First-principles data

compound; system; functional; remark; binding energy (positive if bound) relative to interstitial H 8.6 Å into the Si0.5Ge0.5 (Fermi level at the VBM of Si0.5Ge0.5) [eV]; binding energy (positive if bound) relative to interstitial H 8.6 Å into the Si0.5Ge0.5 (Fermi level at mid-gap of Si0.5Ge0.5) [eV]; binding energy (positive if bound) relative to interstitial H 8.6 Å into the Si0.5Ge0.5 (Fermi level at the CBM of Si0.5Ge0.5) [eV]
a Ge dangling bond (backed by two Si and one Ge) with added H near the interface of SiO2 on relaxed Si0.5Ge0.5(001); 1.4 Å into the Si0.5Ge0.5 from interface 1; HSE06; "one site in one model; a lower structure may be missing; this method missed its lab check"; 1.86; 2.17; 1.39